Calculated properties

According to r²SCAN, tetragonal Al6Fe5 (#139) has a mass per unit volume of 5.40 g/cc, a ΔE vs. competing phases of 53 meV per atom, an energy of cohesion of 4.28 eV atom⁻¹ and a DOS at the Fermi level of 0.36 per eV per atom.
At the Boltzmann equation in r2SCAN level, rhombohedral AlCdSbTe (#160) shows a wave-like tunneling fraction of the lattice thermal conductivity at room temperature from the Boltzmann transport equation with r2SCAN of 0.55 %, a r2SCAN Boltzmann-transport lattice thermal conductivity anisotropy (highest/lowest direction) at room temperature of 1.39, a lowest principal lattice thermal conductivity at room temperature from the phonon Boltzmann equation with r2SCAN force constants of 7.01 W/mK, a mean ratio of phonon line width to phonon frequency at room temperature (DFT-BTE, r2SCAN) of 0.86 % and an isotropic average of the lattice thermal conductivity at room temperature at the r2SCAN level of 8.8 W/mK.
According to r2SCAN+U, spinel nickel germanate has a r2SCAN+U BTE phonon MFP at 50% thermal conductivity accumulation at room temperature of 183.3 nm, a four-phonon contribution to the total scattering rate of heat-carrying phonons at room temperature (BTE, r2SCAN+U) of 3.0 % and a r2SCAN+U isotope effect P = κ_pure/κ_nat − 1 on the lattice thermal conductivity at room temperature of 3.4 %.
At the r2SCAN+rVV10 level, Mg2Al2Te5 (P-3m1) shows a formation energy from the elements of -0.73 eV atom⁻¹.